Simulation summary

gas-phase ligand exchange Ru(acac)2(CO)2 + BH3 → RuH(acac)(CO)2 + BH2OC(CH3)(CHC(CH3)(O)), acac: acetylacetonate by transition-state theory with Eckart tunneling on ωB97M-V//ωB97X-D3(BJ) (ωB97X-V for some structures) (remark: not checked against measurements; overstated, as the saddle lies below the reactants) => log10(k_∞/cm³ molecule⁻¹ s⁻¹) at 100 °C -11.8, log10(k_∞/cm³ molecule⁻¹ s⁻¹) at 200 °C -12.2, log10(k_∞/cm³ molecule⁻¹ s⁻¹) at 300 °C -12.4, log10(k_∞/cm³ molecule⁻¹ s⁻¹) at 400 °C -12.5